First-principles data

Ge(111), with one Cl on each top Ge atom, after adsorbing 0.8 O per nm², 1.25 nm² cell by r2SCAN+rVV10 (remark: a rebuilt layer, which a real surface needn't reach; from a provisional projection) -> avg. ICOHP (Ge–Ge back bonds, intact), before modification, surface Ge binding 1 added O -5.27 eV, mean ICOHP of remaining germanium–germanium back bonds after the modification at surface Ge attached to 1 added O -5.38 eV